DFT results

At the MGGAC level, rhombohedral MgPb5Se6 (space group R32) shows a strong-absorption onset (α = 10 μm⁻¹) of 2.460 eV, an optical reflectivity at a wavelength of 589 nm of 30.37 %, a 589 nm refractive index of 3.438, an imaginary refractive index (589 nm) of 0.235, a 193 nm refractive index of 1.058 and an imaginary refractive index (193 nm) of 1.687.

At the DFT-HSE06 level, Sb2InSn (space group P4/mmm) (remark: without LO-TO splitting) shows a top zone-centre optical mode of 123 cm-1.

At the DFT-r2SCAN level, monoclinic BaSr3Au4Pb4 (space group C2/m) shows an electronic DOS in a window of about ±0.4 eV centered on the Fermi energy of 0.522 states/eV per atom.

According to rVV10, C6H11I3N2O (space group P21/c) (at 2 GPa) has a theoretical band gap of 1.99 eV.

At the LDA+U level, triclinic Cd2Mn2SSe3 (space group P1) (+2.4% [001] uniaxial strain) shows a magnetization M of 0.00 μB/atom.

According to PET-OMat-S (machine-learned potential), tetragonal CrPdNi6 (space group P4/mmm) has a Hill-averaged shear modulus G_H of 83.29 GPa, a Young's modulus (Voigt–Reuss–Hill average) of 217.7 GPa, a Poisson's ratio (Voigt–Reuss–Hill average) of 0.307, a polycrystalline P-wave velocity of 5.684 km s⁻¹, a transverse sound velocity v_t of the polycrystalline aggregate of 2.999 km s⁻¹ and a Debye temperature Θ_D from the average sound velocity of 443.0 K.

At the SCAN+rVV10 level, tetragonal Sb2S2Te (space group I4/mmm) shows an optical reflectivity at a wavelength of 589 nm of 62.57 %, a 589 nm refractive index of 5.135, an imaginary refractive index (589 nm) of 4.152, a 193 nm refractive index of 1.069 and an imaginary refractive index (193 nm) of 1.820.

At the DFT-r2SCAN level, tetragonal Cs3Au2I (space group P4/mmm) shows an average volume per atom of 42.6 Å3/atom.

At the rev-vdW-DF2 level, a free-standing 2D crystal of WMo2S6 (under an in-plane biaxial strain of +4.5%) shows a reciprocal of the direction-averaged inverse hole effective mass of 1.647 mₑ.

According to TM, tetragonal Ti2Ir2Zn (space group P4/mbm) (remark: doubtful: it includes the strain energy of another functional's geometry) has a formation energy of -0.54 eV/atom.

According to DFT-PBEsol, Ga13P2 (space group R-3m) has an average volume per atom of 22.7 Å3/atom.

At the vdW-DF2 level, orthorhombic V6CrFe (space group Cmmm) (under an applied pressure of 5 GPa) shows a theoretical band gap of 0.00 eV.

According to DFT-r2SCAN, tetragonal CrFe2Ni9 (space group P4/mmm) has a transverse sound velocity v_t of the polycrystalline aggregate of 3.461 km s⁻¹ and a Debye temperature Θ_D from the average sound velocity of 516.8 K.

At the MACE-MPA-0 (machine-learned potential) level, orthorhombic Ti3MoCo2Si3 (space group Amm2) (-2% (001) biaxial strain) shows a strain energy of 11.21 meV/atom and a half-trace of the in-plane stress tensor (compression negative) of -6.809 GPa.

According to rev-vdW-DF2, CaNb2In4 (space group I4/mmm) has an electronic DOS in a window of about ±0.2 eV centered on the Fermi energy of 0.688 states/eV per atom.

According to PET-OMAD-S (machine-learned potential), tetragonal Ba2AgPd3Al4 (space group P-4m2) has a lowest optical phonon frequency at Γ (imaginary shown as negative) of 58.04 cm-1.

According to HSE06+BSE, orthorhombic TiO2 (space group Ama2) (in the unit cell of GeO2) has an optical transition energy (median) of 6.535 eV.

At the GLLB-SC level, zircon-type HfSiO4 (remark: doubtful: the result may have an error that comes from the set-up or the analysis) shows a conduction-band effective mass of 2.05 mₑ.

At the DFT-HSE06 level, orthorhombic AgAlO2 shows a theoretical band gap of 2.40 eV. In the lab, it shows a band gap of 2.95 eV (orthorhombic β).

According to WC, tetragonal Ru2PtNiAl4 (space group P4mm) has an average volume per atom of 13.3 Å3/atom.

At the r2SCAN-L level, cubic TaSb (space group P2_13) (in the unit cell of ScSb) shows a theoretical band gap of 0.00 eV.

According to DFT-HSE06, cubic NbMo4Co (space group F-43m) (remark: not the ground state; doubtful) has an average volume per atom of 16.4 Å3/atom.

At the DFT-HSE06 level, tetragonal B7N2P5 (space group I-4m2) shows a strong-absorption onset (α = 10 μm⁻¹) of 4.411 eV, an optical reflectivity at a wavelength of 589 nm of 23.68 %, a 589 nm refractive index of 2.895, a 193 nm refractive index of 3.962 and an imaginary refractive index (193 nm) of 1.139.

According to MS-PBEl, SrAg2GeSi (space group I4mm) has an electronic DOS in a window of about ±0.2 eV centered on the Fermi energy of 0.298 states/eV per atom.

According to DFT-PBEsol, Rb2LiNiF6 (space group Fm-3m) (spins ferromagnetic) has a formation energy of -2.41 eV/atom.

According to PBEsol+DMFT, orthorhombic Pt2RhCoAl4 (space group Cmmm) has a largest lasting magnetic moment of any d shell in the paramagnetic regime of 0.218 Bohr magnetons, a maximum equal-time d-shell moment of 1.364 Bohr magnetons and a quasi-particle mass in units of the bare band mass of 1.212.

At the r2SCAN+D3(BJ) level, triclinic C18H4Cl4N4S4 (space group P-1) (under an applied pressure of 1.5 GPa) shows a theoretical band gap of 1.19 eV.

According to PET-OMat-S (machine-learned potential), hexagonal Mn4AgC2As (space group P-6m2) has a lowest optical phonon frequency at Γ (imaginary shown as negative) of 59.21 cm-1.

According to GLLB-SC, SeO2Cl2 (space group Fdd2) (at 8 GPa) (remark: doubtful) has a reciprocal of the direction-averaged inverse hole effective mass of 4.413 mₑ.

According to DFT-HSE06, tetragonal BeAu2SiTe4 (space group I-42m) (remark: doubtful) has a theoretical smallest direct gap of 0.299 eV.

At the DFT-PBEsol level, triclinic Cd2GeSiAs4 (space group P1) (in the unit cell of Hg2GeSiAs4) shows a theoretical band gap of 0.00 eV.

At the MS2 level, tetragonal Cu2BiScSe4 (space group I-42m) shows a theoretical smallest direct gap of 1.217 eV.